{"formula": "one H2 molecule on free-standing monolayer h-BN with a ten-atom hole (two fused rings) whose 8 rim atoms each carry one H", "case": "the relaxed defect's two sides differ, and one is called the upper", "xc": "rev-vdW-DF2 on r2SCAN+rVV10 geometries", "remark": "r2SCAN+rVV10 missed its lab check on the few such cases measured; partly strain, at r2SCAN+rVV10's lattice constant", "energy relative to the free gas (at the transition state for passing through) [eV]": 0.031, "barrier to pass through the sheet from its physisorption well on the upper side [eV]": 0.099}
{"formula": "system of one H₂ molecule and an unsupported graphene layer with a benzene-like C6 unit cut out and each of the 6 rim atoms functionalized with one H", "xc": "rev-vdW-DF2 on r2SCAN+rVV10 geometries", "remark": "r2SCAN+rVV10 missed its lab check on the few such cases measured; partly strain, at r2SCAN+rVV10's lattice constant", "energy relative to the free gas (at the transition state for passing through) [eV]": 0.62, "barrier to pass through the sheet from its physisorption well [eV]": 0.69}